{"compound": "Y2MgSn", "space_group": "P4/mmm", "method": "r2SCAN meta-GGA", "Y-site V_zz [×10²¹ V/m²]": -2.21, "(V_xx − V_yy)/V_zz at the Y site": 0.65, "Mg-site V_zz [×10²¹ V/m²]": -1.50, "(V_xx − V_yy)/V_zz at the Mg site": 0.00, "unsigned quadrupole coupling constant (QCC) of Mg [MHz]": 7.23, "highest nuclear quadrupole resonance frequency of magnesium [MHz]": 2.17}